Calculated properties

With r²SCAN, we obtain for PrZn2 in Imma a volume of 21 Å³/atom. With r2SCAN+rVV10, fully quasi-harmonic, we obtain for Cs4BeP2 in R-3m a mean linear thermal expansion at 300 K in the full quasi-harmonic approximation by r2SCAN of 30.3 10⁻⁶/K.